First-principles data

Task: estimate the PET-OMAD-S (machine-learned potential) result for C5HfNb2Si2 [R3m] (biaxial ε∥ = -3%, (0001) plane).
Answer: volume 12 Å³ per atom

Q: What does HSE12s give for Al3O6Y [R-3]?
A: The volume is 10 Å³ per atom.